DFT results

We ran r2SCAN+rVV10 and r2SCAN on Ba4PdP2 (I-42d) and found that its effective longitudinal optical phonon frequency is 23 meV. We ran DFT (r2SCAN) on BP (R-3m) (at 300 K) and found that its median heat-carrier MFP is 300 nm, its median phonon group velocity (heat-carrying modes) is 6.4 km/s and its median relaxation time τ of the heat carriers is 50 ps. When Ni3(BO3)2 (Pnnm) (at 300 K) is calculated with r2SCAN+U, the upper cut-off frequency enclosing 50% of the integrated spectral thermal conductivity κ(ω) is 81 1/cm and the upper cut-off frequency enclosing 90% of the integrated spectral thermal conductivity κ(ω) is 188 1/cm. When AgScP2Se6 (P-31c) is calculated with r2SCAN and r2SCAN+rVV10, the wavenumber of the highest-lying longitudinal polar phonon is 453 1/cm. When MgP2 (Cmce) is calculated with DFT (r2SCAN), the specific heat capacity at constant volume cV (T = 298 K) is 0.753 J g⁻¹ K⁻¹. We ran DFT (r2SCAN) on ScFe2Si2 (Pbcm) (at 600 kelvin) and found that its lattice thermal conductivity along the a axis within a single 100 nm grain is 4.7 W/mK, its phonon thermal conductivity in the b direction inside one 100 nm grain is 5.2 W/mK and its grain-interior phonon thermal conductivity parallel to c at 100 nm grain size is 7.7 W/mK. We ran DFT (r2SCAN) on SrTi2O5 (Cmcm) and found that its average self-force constant of Sr is 145 N/m, its average self-force constant of Ti is 307 N/m and its average self-force constant of O is 196 N/m. We ran r2SCAN+rVV10 on Cs2LiScI6 (P-3m1) and found that its minimum scandium–iodine bond distance d_min is 2.88 angstrom, its minimum lithium–iodine bond distance d_min is 2.94 angstrom and its minimum cesium–iodine bond distance d_min is 4.08 angstrom. When AgInS2 (Pna21) is calculated with HSE06 + SOC, the thermopower of the undoped material at 900 K assuming DOS-proportional scattering is -889 μV K⁻¹. We ran DFT (r2SCAN) on Cu3Zn(OH)6Cl2 (R-3m) and found that its net spin moment is 0.0 Bohr magnetons per atom. When SnP2Se3S3 (R3) is calculated with hybrid DFT (HSE06), the electronic contribution to the dielectric constant is 6.80, the refr. index is 2.61, the Δn is 0.559, the reflectance in the transparent region below the gap is 0.199 and the electronic dipole polarizability is 34.7 Å³ per formula unit. When Zr11VO24 (Pmm2) is calculated with r2SCAN+U and HSE06, the ε(0) is 53.